rhombohedral ZrVC2(10-10) [R-3m] (3.6 Å film) was studied in PBEsol, where its density of states within about 0.2 eV of the Fermi level equals 0.398 states/eV per atom. tetragonal La2Ni2In(100) [P4/mbm] (3.8 Å film) was studied in r²SCAN, where its density of states within about 0.2 eV of the Fermi level equals 0.664 states/eV per atom. orthorhombic NiIrSi2(100) [Pmn21] (6.9 Å film) was studied in r²SCAN+rVV10, where its density of states within about 0.2 eV of the Fermi level equals 0.486 states/eV per atom. trigonal CoCu [P-3m1] was studied in PBEsol, where its density of states within about 0.2 eV of the Fermi level equals 0.578 states/eV per atom, its mean Fermi velocity equals 4.476 10⁵ m/s, its spin polarisation near the Fermi level equals -44.21 %, its shear modulus (Hill average) equals 79.55 GPa, its Young's modulus (Hill average) equals 209.9 GPa and its elastic constant C11 equals 323.1 GPa. A slab model of the (001) surface of TiSi2 (about 11 Å thick, with Hf for the outermost Ti) was studied in RPBE, where its density of states within about 0.2 eV of the Fermi level equals 0.459 states/eV per atom. hexagonal close-packed Ti(11-20) (5.9 Å film) was studied in PBE (remark: doubtful), where its density of states within about 0.2 eV of the Fermi level equals 1.248 states/eV per atom. θ-Al2Cu(100) [I4/mcm] (5.9 Å film) was studied in PW91, where its density of states within about 0.2 eV of the Fermi level equals 0.394 states/eV per atom. Within LDA, an isolated sheet of α-TiCl3 (1 layer) is found to have a density of states within about 0.2 eV of the Fermi level of 0.613 states/eV per atom, a spin polarisation near the Fermi level of 97.23 % and a largest spin moment on one atom of 0.990 μB. Within PBE, monoclinic CuAl3(010) [C2/m] (4.2 Å film) (remark: doubtful: the k-mesh, or the interpolation on it, may be too coarse) is found to have a density of states within about 0.2 eV of the Fermi level of 0.470 states/eV per atom. Within LDA, a sheet of 2H-NbSe2 [P63/mmc] (2 layers) is found to have a density of states within about 0.2 eV of the Fermi level of 0.854 states/eV per atom. A sheet of HfVSe4 [P2/m] (1 layer) was studied in r²SCAN+rVV10, where its density of states within about 0.2 eV of the Fermi level equals 0.291 states/eV per atom, its spin polarisation near the Fermi level equals 66.24 % and its largest spin moment on one atom equals 1.459 μB. orthorhombic PdNiGe2(100) [Pmn21] (5.3 Å film) was studied in PBEsol, where its density of states within about 0.2 eV of the Fermi level equals 0.446 states/eV per atom. Within LDA (VWN), vulcanite CuTe [Pmmn] is found to have a density of states within about 0.2 eV of the Fermi level of 0.398 states/eV per atom and a mean Fermi velocity of 6.631 10⁵ m/s. Within optB88-vdW, CrB-type CaSi [Cmcm] is found to have a density of states within about 0.2 eV of the Fermi level of 0.432 states/eV per atom. Within LDA, WC-type TaN(11-20) (7.3 Å film) is found to have a density of states within about 0.2 eV of the Fermi level of 0.523 states/eV per atom. The (010) surface of CrSb2 [Pnnm] (6.8 Å film) was studied in PBEsol, where its density of states within about 0.2 eV of the Fermi level equals 0.706 states/eV per atom, its spin polarisation near the Fermi level equals 45.37 % and its largest spin moment on one atom equals 3.334 μB. A slab model of the (100) surface of VO2 (about 11 Å thick, with S for the outermost O) was studied in PBE, where its density of states within about 0.2 eV of the Fermi level equals 0.454 states/eV per atom, its spin polarisation near the Fermi level equals 80.74 % and its largest spin moment on one atom equals 1.278 μB. Ni(111) (12.2 Å film) was studied in PBE, where its density of states within about 0.2 eV of the Fermi level equals 1.789 states/eV per atom, its spin polarisation near the Fermi level equals -80.83 % and its largest spin moment on one atom equals 0.696 μB. 6R-TaS2 was studied in PBE+D3(BJ), where its density of states within about 0.2 eV of the Fermi level equals 0.536 states/eV per atom. Within r²SCAN, hexagonal Sc2Al(10-10) [P63/mmc] (12.6 Å film) is found to have a density of states within about 0.2 eV of the Fermi level of 0.841 states/eV per atom. Within PW91, the (11-20) surface of FeMo2 [P-3m1] (8.7 Å film) is found to have a density of states within about 0.2 eV of the Fermi level of 0.897 states/eV per atom, a spin polarisation near the Fermi level of -2.13 % and a largest spin moment on one atom of 2.645 μB. Within LDA, monoclinic Ni2Al5(100) [C2/m] (8.9 Å film) is found to have a density of states within about 0.2 eV of the Fermi level of 0.350 states/eV per atom. Within optB88-vdW, a slab model of the (100) surface of WNb (about 10 Å thick, with Ni for the outermost Nb) is found to have a density of states within about 0.2 eV of the Fermi level of 1.032 states/eV per atom. rhombohedral IrCu [R-3m] was studied in r²SCAN, where its density of states within about 0.2 eV of the Fermi level equals 1.131 states/eV per atom and its mean Fermi velocity equals 3.802 10⁵ m/s. Within LDA, orthorhombic ZrSn2(010) [Fddd] (12.1 Å film) is found to have a density of states within about 0.2 eV of the Fermi level of 0.576 states/eV per atom. monoclinic SrCaNi4As4(010) [C2/m] (4.1 Å film) was studied in PBEsol, where its density of states within about 0.2 eV of the Fermi level equals 0.542 states/eV per atom. A (110) film of NaBi (about 12 Å thick ({100} on the underlying cubic axes), with Ag for the outermost Na) was studied in PBEsol (remark: doubtful), where its density of states within about 0.2 eV of the Fermi level equals 0.569 states/eV per atom. monoclinic TiSnS2Se2 [Cm] was studied in r²SCAN+rVV10, where its density of states within about 0.2 eV of the Fermi level equals 0.195 states/eV per atom. cubic CoCuAl [F-43m] was studied in r²SCAN, where its density of states within about 0.2 eV of the Fermi level equals 1.199 states/eV per atom, its mean Fermi velocity equals 2.521 10⁵ m/s, its spin polarisation near the Fermi level equals -65.94 % and its largest spin moment on one atom equals 1.406 μB. tetragonal Ca2Au2Pb(100) [P4/mbm] (7.9 Å film) was studied in r²SCAN (remark: doubtful), where its density of states within about 0.2 eV of the Fermi level equals 0.531 states/eV per atom. tetragonal YNi2B2C(100) [I4/mmm] (5.3 Å film) was studied in r²SCAN, where its density of states within about 0.2 eV of the Fermi level equals 0.509 states/eV per atom. tetragonal TiRhCoAl(110) [P4mm] (6.4 Å film) was studied in r²SCAN, where its density of states within about 0.2 eV of the Fermi level equals 0.527 states/eV per atom.